α-cristobalite SiO2(101) with 4.9 Si-CH3 per nm², etch step (*O)3Si(CH3) + HCl(g) → (*O)2SiCl(CH3) + *OH (HCl breaking the Si-O back bond), 1.63 nm² cell; HSE06-D3(BJ)//r2SCAN+rVV10 (remark: r2SCAN+rVV10 missed its lab check on barriers); reaction barrier measured from the adsorbed initial state 1.62 eV; E_TS (relative to separated reactants) 1.28 eV; ΔE‡_rev 0.62 eV
otherwise hydrogen-covered InN(0001) surface, reaction OH* + H* → O* + H2(g) (elimination from an adsorbed fragment; the group's H leaves with the other site's H) at two neighbouring top atoms (In-OH and In-H), θ(H) = 3/4, in-plane cell area 1.30 nm²; r2SCAN+rVV10 (remark: not checked against measurements; the surface rearranged as it relaxed); activation barrier 1.32 eV; reverse activation barrier measured from the adsorbed final state 0.39 eV
clean Si0.5Ge0.5(001)-2×1, strained to the lattice of Si (−2.0%), reaction Sn (adatom) + Si (top layer) → Sn (top layer) + Si (adatom) (an adatom's exchange into the top layer), 2.36 nm² cell; rev-vdW-DF2//r2SCAN+rVV10 (remark: not checked against measurements; a structure isn't fully relaxed; one random arrangement of the alloy); activation barrier 1.51 eV; backward reaction barrier 0.84 eV
GaN(0001), with three Cl for every four top Ga atoms, etch step *GaCl2 + *N + HF(g) + H2O(g) → *GaCl2-F + *N-H + H2O(g), where F is shared with Ga (HF splitting its H-F bond over GaCl2 and N, with H2O as the proton's relay), 1.05 nm² cell; RPBE//r2SCAN+rVV10 (remark: not checked against measurements; a higher saddle may lie on the way; other bonds change too; the polar slab has an unscreened field; the saddle covers only a later part of the step); reaction barrier with respect to the adsorbed reactant 2.52 eV; E_TS relative to the separated reactants 2.43 eV
Ge(001)-(2×1) with no spectator adsorbates around the reaction site, reaction CH3* → CH2* + H* (decomposition of an adsorbed fragment; the group's H moves to a surface Ge atom that is bonded to its site, and its C atom bonds to a surface Ge atom that is bonded to its site) at neighbouring atoms of two dimers in one row (Ge-CH3 and Ge-H), 2.56 nm² supercell; rev-vdW-DF2//r2SCAN+rVV10 (remark: r2SCAN+rVV10 missed its lab check on barriers); activation barrier 1.81 eV; backward reaction barrier 1.23 eV
GeSe (amorphous), reaction Ge-Ge + H2S → Ge-SH + H-Ge of one molecule with one Ge-Ge bond, typical single bond, r = 2.6 Å, attacked Ge (3 Se, 1 Ge), leaving Ge (2 Se, 1 Ge, at 94° and 103° to the bond); r2SCAN on r2SCAN+rVV10 geometries (remark: barely checked against measurements; a learned potential made the glass; other bonds change too; probably about 0.2 eV too low, to judge by coupled cluster on molecules; includes the molecule's move from another atom, where it may react more easily; the attacked bond doesn't fully break); energy barrier relative to the most stable pre-reaction complex at the bond 1.09 eV
As-dimer-terminated GaAs(100)-(2×2) with one H per dimer, etch step *Ga + *AsH + HF(g) + NH3(g) → *Ga-F + *AsH-H + NH3(g) (HF splitting its H-F bond over Ga and AsH, with NH3 as the proton's relay), 1.28 nm² supercell; rev-vdW-DF2//r2SCAN+rVV10 (remark: not checked against measurements; a higher saddle may lie on the way; a lower path may exist; the saddle covers only a later part of the step); reaction barrier with respect to the adsorbed reactant 0.94 eV; E_TS relative to the separated reactants -0.08 eV
bare ZnS(110) of the F4̄3m zinc-blende polymorph, etch step COF2(g) → COF (on 1 S) + F (on 1 Zn) (COF2 breaking its C-F bond), 1.22 nm² supercell; RPBE//r2SCAN+rVV10 (remark: not checked against measurements; a lower path may exist); reaction barrier with respect to the adsorbed reactant 1.12 eV; E_TS relative to the separated reactants 1.21 eV; backward reaction barrier 0.59 eV; max_(i<j) (E_j − E_i) along the reaction path 1.21 eV
otherwise H-saturated Si(001)(2×1) containing rebonded SB steps, reaction SiH3CH3(g) → SiH3* + CH3* (dissociative adsorption) at the two atoms of the upper terrace's last dimer (bare Si and bare Si), 4.73 nm² supercell; HSE06-D3(BJ)//r2SCAN+rVV10 with a ωB97M-V cluster correction (remark: r2SCAN+rVV10 missed its lab check on barriers; a bare dimer is flat rather than buckled in some state); activation energy with respect to the adsorbed reactant 1.35 eV; TS energy vs. separated reactants 0.93 eV; backward reaction barrier 3.31 eV; ΔE‡_overall, largest rise from any state to a subsequent one 1.35 eV
GaF₃ (01-12) facet at its site of sixfold coordination, ligand transfer F* + TiCl4 → Cl* + TiFCl3, which hands Cl to a top Ga atom (originally bonded to 6 F), 2.01 nm² supercell; r2SCAN+rVV10 (remark: this method missed its lab check on barriers; a higher saddle may lie on the way; the saddle covers only part of the step; the saddle may be that of another motion); reaction barrier with respect to the adsorbed reactant 0.92 eV; E_TS relative to the separated reactants -0.76 eV; reverse reaction barrier with the products still adsorbed 0.15 eV
hydroxylated m-HfO₂(-111) with 2.3 terminal and 2.3 bridging OH per nm², reaction O-H* + BCl3 → O-BCl2* + HCl (first ligand exchange), cell area 1.31 nm²; rev-vdW-DF2//r2SCAN+rVV10 (remark: r2SCAN+rVV10 missed its lab check on barriers; a higher saddle may lie on the way; other bonds change too; the saddle may be that of another motion); ΔE‡ relative to the adsorbed reactants 0.77 eV
β-phase Si₃N₄(0001) with surface group densities of 6.0 nm⁻² (NH₂) and 6.0 nm⁻² (NH), reaction N-H* + HfI4 → N-HfI3* + HI (first ligand exchange), 1.50 nm² supercell; ωB97M-V//r2SCAN+rVV10 (remark: r2SCAN+rVV10 missed its lab check on barriers; a lower path may exist); activation energy with respect to the adsorbed reactant 0.57 eV
(110) surface of tantalum carrying 0.8 Br per nm² on the terrace, etch step *TaBr + *Br → TaBr2(g) (the Ta is an adatom, and takes Br from the terrace), 1.23 nm² supercell; rev-vdW-DF2//r2SCAN+rVV10 (remark: not checked against measurements; its electronic state is in doubt); activation barrier 0.55 eV; reverse reaction barrier with the products still adsorbed 0.30 eV
otherwise clean 2×1-reconstructed Si(001) with one C atom at the closest like top site that shares no bond with the site, reaction PH2* → PH* + H* (decomposition of an adsorbed fragment; the group's H moves to a surface Si atom that is two bonds from its site) at the two atoms of one dimer (Si-PH2 and Si-H), 2.36 nm² supercell; rev-vdW-DF2//r2SCAN+rVV10 (remark: r2SCAN+rVV10 missed its lab check on barriers; a bare dimer is flat rather than buckled in some state); activation barrier 1.01 eV
clean Ir(111), reaction Cu(acac)2 → Cu(acac)* + acac* (dissociative adsorption), 1.02 nm² supercell; r2SCAN+rVV10 (remark: this method missed its lab check on barriers; a higher saddle may lie on the way; a lower path may exist; crowded by its periodic images; the saddle covers only a later part of the step); activation energy with respect to the adsorbed reactant 0.56 eV; ΔE‡_overall, largest rise from any state to a subsequent one 0.56 eV
a-SiOCN containing 11 at.% H (Si₄₀O₄₀N₁₈C₁₀H₁₄ cell), reaction Si-O + H2S → Si-SH + H-O of one molecule with one Si-O bond, bond with the minimum transition-state energy among those sampled; PBE0-D3(BJ) on r2SCAN+rVV10 geometries (remark: barely checked against measurements; the glass is a bond-switching model; probably about 0.2 eV too low, to judge by coupled cluster on molecules); energy barrier relative to the most stable pre-reaction complex at the bond 1.57 eV
(0001) surface of α-Al₂O₃, hydroxylated with 15.3 bridging OH per nm², reaction O-H* + (O)2WF4* → (O)3WF3* + HF (later ligand exchange; following O-H* + WF6 → O-WF5* + HF and then O-H* + O-WF5* → (O)2WF4* + HF; the grafted W is bonded to two O and one OH of the surface), cell area 1.37 nm²; r2SCAN+rVV10 (remark: this method missed its lab check on barriers); activation energy 0.73 eV; E(TS) − E(adsorbed products) 0.22 eV; overall E_a (max. rise from any state to a later state, incl. desorption) 1.06 eV
bare (010) surface of β-Ga₂O₃, etch step Cl2(g) → Cl (on 1 O) + Cl (on 2 Ga), with the surface's O-Ga formed (Cl2 breaking its Cl-Cl bond), cell area 1.37 nm²; RPBE//r2SCAN+rVV10 (remark: not checked against measurements; the surface is metastable, as it has a lower form); reaction barrier measured from the adsorbed initial state 0.22 eV; E_TS (relative to separated reactants) 0.05 eV; ΔE‡_rev 0.64 eV
fluorinated monoclinic ZrO2(-111), with 18.0 F per nm², ligand transfer F* + SiCl(CH3)3 → Cl* + SiF(CH3)3, which hands Cl to a top Zr atom (originally bonded to 5 F and 3 O), 1.33 nm² cell; RPBE//r2SCAN+rVV10 (remark: r2SCAN+rVV10 missed its lab check on barriers; a lower path may exist; the starting site has a lower form; the surface is metastable, as it has a lower form); reaction barrier with respect to the adsorbed reactant 1.27 eV; E_TS relative to the separated reactants 1.66 eV; reverse reaction barrier with the products still adsorbed 0.74 eV
adsorbate-free GaP(110), etch step *GaF + HF(g) → *GaF-F + H (on 1 P) (HF splitting its H-F bond; once the site has reacted with 1 HF), 1.25 nm² supercell; r2SCAN+rVV10 (remark: not checked against measurements); reaction barrier with respect to the adsorbed reactant 1.44 eV; E_TS relative to the separated reactants 0.36 eV
wurtzite-phase ZnO(0001) ALD starting surface with 5.6 bridging hydroxyls (OH) per nm², reaction O-Sn(iPr)(NMe2)2* + H2O → O-Sn(iPr)(NMe2)(OH)* + HNMe2 (co-reactant's ligand exchange; following O-H* + Sn(iPr)(NMe2)3 → O-Sn(iPr)(NMe2)2* + HNMe2; the grafted Sn is bonded to one O and one OH of the surface), 1.08 nm² supercell; HSE06-D3(BJ)//r2SCAN+rVV10 (remark: r2SCAN+rVV10 missed its lab check on barriers; a higher saddle may lie on the way; a lower path may exist; the barrier may be largely the molecule's release from another site; the polar slab has an unscreened field); activation energy with respect to the adsorbed reactant 1.22 eV; TS energy vs. separated reactants 0.05 eV; reverse activation barrier measured from the adsorbed final state 0.95 eV
otherwise clean InP(110), reaction Cl* + H* → HCl(g) (recombinative desorption) at two top atoms that face each other across a trough (In-Cl and P-H), 1.47 nm² cell; ωB97M-V//r2SCAN+rVV10 (remark: r2SCAN+rVV10 missed its lab check on barriers; the saddle may be that of another motion); activation barrier 1.02 eV; reverse activation barrier measured from the adsorbed final state 0.01 eV; effective energy barrier including the desorption step (largest climb from any state to any later state) 1.39 eV
InGaZnO₄ (amorphous, clean surface), etch step (*Br)(*O)2ZnBr → the surface without it + ZnBr2(g) (ZnBr2 leaving; once the site has reacted with 2 HBr), at the Zn that starts bonded to O at 1.92, O at 2.03, Br at 2.33 and Br at 2.63 Å, whose 1.92 Å bond breaks, whose 2.03 Å bond breaks, 1.16 nm² cell; rev-vdW-DF2//r2SCAN+rVV10 (remark: not checked against measurements; a higher saddle may lie on the way; it's only for a move to another site; one patch of a glass that a learned potential made; other bonds change too; the saddle covers only part of the step; the saddle may be that of another motion); energy barrier 0.79 eV; E(TS) − E(adsorbed products) 0.36 eV; overall E_a (max. rise from any state to a later one, incl. desorption) 1.71 eV
otherwise H-terminated Ge(110), reaction CH3* + H* → CH4(g) (recombinative desorption) at two top atoms that face each other across a trough (Ge-CH3 and Sn-H), 1.36 nm² supercell; HSE06-D3(BJ)//r2SCAN+rVV10 with a ωB97M-V cluster correction (remark: r2SCAN+rVV10 missed its lab check on barriers); activation barrier relative to the start of the reaction pathway 2.55 eV; reverse activation barrier measured from the adsorbed final state 1.39 eV